DFT results

Compound & Case & Method & R(Pt-N), central atom-ligand [Å] & q(Pt) of the central atom, IAO [e] & QTAIM charge on the central Pt [e] \\
\hline
gaseous Pt(nacnac)2 & nacnac: N,N'-dimethyl-2,4-pentanediiminato & PBE0-D3(BJ) & 2.035 & 0.71 & 0.78 \\